| crystal | space group | system | method | result |
|---|---|---|---|---|
| LiLaTi2O6 | Cmcm | - | r²SCAN | Wulff-averaged surface energy 1.00 J/m2; area fraction of the dominant facet family in the Wulff shape 28 %; Wulff shape flatness 1.18; elongation of the Wulff shape 1.12; sphericity of the equilibrium crystal shape 0.91; E_f of a 5 nm nanoparticle -3.240 eV per atom |
| NdPO4 (neodymium(III) phosphate) | C222 | - | r²SCAN | Wulff-averaged surface energy 0.71 J/m2; area fraction of the dominant facet family in the Wulff shape 40 %; Wulff shape flatness 1.06; E_f of a 5 nm nanoparticle -3.109 eV per atom |
| monoclinic dilithium carbonate | - | - | r²SCAN | Wulff-averaged surface energy 0.41 J/m2; area fraction of the dominant facet family in the Wulff shape 45 %; Wulff shape flatness 1.98; elongation of the Wulff shape 1.26; sphericity of the equilibrium crystal shape 0.78; E_f of a 5 nm nanoparticle -1.986 eV per atom |
| tetragonal tantalum oxide phosphate | - | - | r²SCAN | Wulff-averaged surface energy 1.04 J/m2; area fraction of the dominant facet family in the Wulff shape 50 %; Wulff shape flatness 2.32; elongation of the Wulff shape 1; sphericity of the equilibrium crystal shape 0.78; E_f of a 5 nm nanoparticle -2.672 eV per atom |
| LiAl3Ti2O9 | P-3 | - | GGA-PBEsol | Wulff-averaged surface energy 0.74 J/m2; area fraction of the dominant facet family in the Wulff shape 64 %; Wulff shape flatness 3.68; elongation of the Wulff shape 1; sphericity of the equilibrium crystal shape 0.70; E_f of a 5 nm nanoparticle -2.917 eV per atom |
| BaCaO2 | R-3m | - | r²SCAN | Wulff-averaged surface energy 0.43 J/m2; area fraction of the dominant facet family in the Wulff shape 100 %; Wulff shape flatness 1; elongation of the Wulff shape 1.02; sphericity of the equilibrium crystal shape 0.81; E_f of a 5 nm nanoparticle -2.820 eV per atom |
| CaLa2S3F2 | P4/nmm | - | r²SCAN | Wulff-averaged surface energy 0.60 J/m2; area fraction of the dominant facet family in the Wulff shape 56 %; Wulff shape flatness 1.47; elongation of the Wulff shape 1; sphericity of the equilibrium crystal shape 0.86; E_f of a 5 nm nanoparticle -3.078 eV per atom |
| HgThTe4 | P4/nbm | face: (0 0 1) | r2SCAN+rVV10 | Wulff-averaged surface energy 0.21 J/m2; area fraction of the dominant facet family in the Wulff shape 47 %; Wulff shape flatness 1.67; elongation of the Wulff shape 1; sphericity of the equilibrium crystal shape 0.84; E_f of a 5 nm nanoparticle -0.573 eV per atom |
| Ra2BaZrO5 | P4/mmm | - | r²SCAN | Wulff-averaged surface energy 0.64 J/m2; area fraction of the dominant facet family in the Wulff shape 48 %; Wulff shape flatness 1.66; elongation of the Wulff shape 1; sphericity of the equilibrium crystal shape 0.83; E_f of a 5 nm nanoparticle -3.030 eV per atom |
| VFe | Pm-3m | face: (1 0 0) | r2SCAN+rVV10 | Wulff-averaged surface energy 2.84 J/m2; Wulff shape flatness 1; elongation of the Wulff shape 1; sphericity of the equilibrium crystal shape 0.96; E_f of a 5 nm nanoparticle 0.220 eV per atom; contribution of {100} to the surface area of the equilibrium crystal shape (ECS) 10 % |
| BaZn2F6 | P-31m | - | r²SCAN | Wulff-averaged surface energy 0.46 J/m2; area fraction of the dominant facet family in the Wulff shape 94 %; Wulff shape flatness 1.05; elongation of the Wulff shape 1; sphericity of the equilibrium crystal shape 0.90; E_f of a 5 nm nanoparticle -3.064 eV per atom |
| Rb2CaHf11N16 | C2/m | - | r²SCAN | Wulff-averaged surface energy 0.63 J/m2; area fraction of the dominant facet family in the Wulff shape 73 %; Wulff shape flatness 5.04; elongation of the Wulff shape 1.1; sphericity of the equilibrium crystal shape 0.58; E_f of a 5 nm nanoparticle -1.594 eV per atom |